Calculated properties

At the optB88-vdW level, the (100) surface plane of monoclinic NaNiO2 (10.1 Å slab) shows an electron affinity (EA) of 5.29 eV.
At the PBEsol+D3(BJ) level, the (11-20) surface plane of ordered AlP0.5As0.25Sb0.25 [R3m] (6.1 Å slab) shows an electron affinity (EA) of 5.05 eV.
At the DFT-PBE level, a (10-10) film of ZnTe (about 11 Å thick, with S for the outermost Te) shows an electron affinity (EA) of 4.23 eV.
According to DFT-PBE, the (100) surface plane of HgCd2SeTe2 [I-4m2] (9.2 Å slab) has an electron affinity (EA) of 4.34 eV.
According to r2SCAN+D3(BJ), a 2D sheet of InTe [P-6m2] (2-layer-thick film) has an electron affinity (EA) of 3.90 eV.
According to r2SCAN+rVV10, a 2D sheet of PbSnO2 [Pmma] (2-layer-thick film) has an electron affinity (EA) of 2.84 eV.
According to PBEsol0, a neutral vacant phosphorus site in a sheet of Cu2WP2Cl2 (28-atom host supercell) (remark: doubtful) has an electron affinity (EA) of 3.49 eV.
At the HSE06@PBE level, the (11-20) surface plane of wurtzite BN (7.7 Å slab) shows an electron affinity (EA) of 2.02 eV. When BN (cubic, F-43m) is measured, the electron affinity is -0.3 eV.
According to DFT-r2SCAN, a 2D sheet of Sb2Te3 [R-3m] (1 ML) has an electron affinity (EA) of 4.06 eV.
According to DFT-r2SCAN, the (110) surface plane of SrCaOsH6 [F-43m] (5.2 Å slab) has an electron affinity (EA) of 1.47 eV.
According to HSE06@PBE, the (10-10) surface plane of Li3N [P6/mmm] (12.5 Å slab) has an electron affinity (EA) of 1.77 eV.
At the DFT-PBEsol level, the (11-20) surface plane of ordered Hg0.4Zn0.6S0.8Se0.2 [R3m] (5.9 Å slab) shows an electron affinity (EA) of 4.17 eV.